## β-ZrF₄ (100) facet, reaction ZrCl3* + F* + HCl(g) → ZrCl4* + HF(g) at a top Zr atom (originally bonded to 6 F), 1.54 nm² slab cell
rev-vdW-DF2//r²SCAN+rVV10 results
remark: not checked against measurements; a state may be metastable
reaction energy of the ligand's uptake: 0.76 eV